Computed values

Calculations on the aqueous conversion of [Cu(CN)2(H2O)2]⁻ (roughly seesaw, singlet, ligand bound by 2 C) to [Cu(CN)2]⁻ (linear, singlet, ligand bound by 2 C) (balanced by liquid water; ligand, in any protonation state: cyanide) with PBE0-D3(BJ)/SMD//B3LYP-D4 with no outer waters (remark: not checked against measurements) yield a standard Gibbs energy difference (products − reactants) at 25 °C of -20.5 kJ mol⁻¹. Calculations on Lu5Si3 (P63/mcm) (r2SCAN structure) with r2SCAN with spin–orbit coupling + Boltzmann transport with a constant mean free path (remark: not checked against measurements) yield a transverse orbital magnetoresistance Δρ/ρ at Bλ = 100 T nm (averaged over three axes) of 2.1 %, a transverse orbital magnetoresistance Δρ/ρ at Bλ = 1000 T nm (averaged over three axes) of 45 %, an orbital magnetoresistance with field parallel to current (average of three axes, B times mean free path = 100 T nm) of 0.73 % and an orbital magnetoresistance with field parallel to current (average of three axes, B times mean free path = 1000 T nm) of 12 %. Calculations on gaseous WMe6 (name: hexamethyltungsten) with binary-encounter-Bethe (BEB) theory on Hartree-Fock orbitals with an ωB97M-V threshold (remark: not checked against measurements; Hartree-Fock's electronic state may differ from DFT's) yield an electron-impact ionization rate constant (Maxwellian EEDF, Te = 2 eV) of 5.5e-16 m³/s, an electron-impact ionization rate constant (Maxwellian EEDF, Te = 3 eV) of 4.5e-15 m³/s, an electron-impact ionization rate constant (Maxwellian EEDF, Te = 5 eV) of 3e-14 m³/s and an electron-impact ionization rate constant (Maxwellian EEDF, Te = 10 eV) of 1.6e-13 m³/s. Calculations on the gas-phase dissociation Si(nPr)Cl3 → SiCl3 + nPr with CCSD(T)//ωB97X-D3(BJ) (remark: not checked against measurements) yield a BDE(0 K) of 3.94 eV. Calculations on RuF₄/Ru(0001) with rev-vdW-DF2 (remark: this method missed its lab check; some starts fell apart, so it may be short-lived) yield an adsorption energy E_ads (negative = bound) of -4.07 eV and a formation energy relative to Ru(s), HF(g) and H₂(g) of 0.00 eV. With PBE0-D3(BJ)//ωB97X-D3(BJ), we obtain for the gas-phase dissociative electron attachment e⁻ + Sr(allyl)2 → Sr(allyl)⁻ + allyl (remark: not checked against measurements) a 0 K thermochemical limit for the reaction of 1.53 eV. Calculations on Ni₃Mg₂P (R3̄m, no. 166) with PBEsol + Boltzmann transport (remark: the same calculation in r2SCAN missed its lab check) yield a ρph along the a axis at 295 K of 24.7 micro-ohm cm, an electron-phonon resistivity at 295 K along [001] of 8.80 micro-ohm cm and a phonon-limited electrical resistivity at 295 K, averaged over directions of 15.4 micro-ohm cm. Calculations on aqueous-phase Si–N bond cleavage by H2O, aided by ethylenediamine, in the SiN_x model cluster Si(NH₂)₃-N(SiH₃)₂ (+3 explicit H2O, 1 M etchant, associative route, 2nd alternative to the lowest route found) with ωB97M-V/SMD//B3LYP-D4 (remark: this method missed its lab check; ωB97M-V's Si-N barriers are far below those from measured etch rates) yield a maximum Gibbs energy rise from the reactants or any minimum to a later transition state at 25 °C of 88.8 kJ mol⁻¹. Calculations on gaseous Rh(SiH3) (name: (silyl)rhodium) with B2GP-PLYP-D3(BJ)//ωB97X-D3(BJ) (remark: not checked against measurements) yield an adiabatic IP (cation undergoes rearrangement) of 7.22 eV. With DFT (PBEsol), we obtain for rock salt Al0.67Sc0.33N with Ca on 12.5% of the cation sites and compensating vacancies on 4.17% of the N sites (stress-free, one quasi-random Al26Sc16Ca6N46 cell) (remark: not checked against measurements) a lattice constant a of 4.336 Å. Calculations on bilayer WS₂ on monolayer MoS₂ with the bottom-to-top stacking sequence AbA/BaB/AcA (stacking order: bottom → top, anions: uppercase, in-plane lattices: strained to match) with HSE06 on r2SCAN+rVV10 geometries (remark: not checked against measurements) yield a calculated bandgap of 1.42 eV. With transition-state theory on rev-vdW-DF2//r2SCAN+rVV10, we obtain for the reaction HfCp(NMe2)3 → C11H22HfN3* + H* (by C-H scission; HfCp(NMe2)3 = (cyclopentadienyl)tris(dimethylamido)hafnium) at a full inhibitor layer of ethanol (bound by EtOH → C2H5O* + ½ H2; 4.7 per nm²), less one molecule per cell, on bare Cu(111) (1.48 nm² cell, gas at 10 Pa) (remark: not checked against measurements; the inhibitors move aside, over an unknown barrier; with estimated vibrations) a log10 of the first-order rate constant for reaction of the adsorbed species, in s⁻¹, at 250 °C of 1.6. With PBEsol (partly with r2SCAN force constants) + T-matrix and Boltzmann transport, we obtain for an interstitial H atom (Hᵢ) in alpha-gallia ([defect] = 1×10²⁰ cm⁻³, q = +1, ignoring scattering from mobile carriers) (remark: the same calculation in r2SCAN missed its lab check on dopants that give free carriers; the defect's scattering is probably a little low) a lattice thermal conductivity perpendicular to the c axis at room temperature of 14.2 W m-1 K-1 and a lattice thermal conductivity along the c axis at room temperature of 14.7 W m-1 K-1. With DFT (r2SCAN), we obtain for interstitial H solute at the symmetric tilt grain boundary of C11b MoSi₂ with boundary plane (112) and tilt axis [11̄0] (lowest-energy interstitial site, one solute atom per 0.82 nm²) (remark: not checked against measurements) a ΔE_seg (bulk interstitial reference in MoSi₂, negative = segregation favored) of -0.95 eV. Calculations on acid attack by aqueous H₃O⁺ on the silicon nitride model cluster Si(NHSiH₃)₂(NH₂)-NH₂ with hydrolysis of its Si–N bond (microsolvated by 3 extra waters, 1 mol/L etchant, associative route) with ωB97M-V/C-PCM//B3LYP-D4 (remark: this method missed its lab check; the vibrations don't confirm a saddle) yield a Gibbs free energy of the first transition state (Si-O bond formation) relative to the separated reactants at 25 °C of 0.7 kJ mol⁻¹. With HSE06 on r2SCAN geometries, we obtain for SnO2 (P42/mnm) with S on 3.12% of the O sites (1.7×10²¹ cm⁻³) (periodic array of neutral dopants, at the undoped r2SCAN lattice, site symmetry m, no spin-orbit coupling) (remark: not checked against measurements; another form is close in energy, and other methods may prefer it) a calculated mean energy of the lowest impurity band in the gap (above the valence band edge) of 0.19 eV, a calculated bottom of the lowest impurity band in the gap (above the valence band edge) of 0.08 eV, a calculated top of the lowest impurity band in the gap (above the valence band edge) of 0.28 eV, a filling of the lowest impurity band in the gap of 100 %, a share on S of the lowest impurity band in the gap of 23 % and a share on S's neighbors of the lowest impurity band in the gap of 10 %.